DFT results

Formula	Functional	Remark	Site-to-site jump frequency per path along the easiest direction at 250 °C [s⁻¹]	Site-to-site jump frequency per path along the easiest direction at 400 °C [s⁻¹]
single adsorbed gold atom on (111)-oriented rhodium strained 1.5% in biaxial tension	transition-state theory on RPBE with PBEsol's prefactor	not checked against measurements; only a scale, as the barrier is under 3 kT	9.8e+10	1.7e+11